Calculated properties

With ωB97X-D3(BJ), we obtain for the oxidative addition of SiH₂Cl₂ to Ir(acac)(CO)₂ to form Ir(SiH₂Cl)(acac)Cl(CO)₂ in the gas phase (acac: acetylacetonate) an atomic charge of Ir in the first reactant from Hirshfeld population analysis of 0.09 e, a length of the reacting Si–Cl bond in the second reactant of 2.04 angstrom, a Mayer bond order of the reacting Si-Cl bond in the second reactant of 1.18 and a net atomic charge of Si in the second reactant from Hirshfeld analysis of 0.35 e.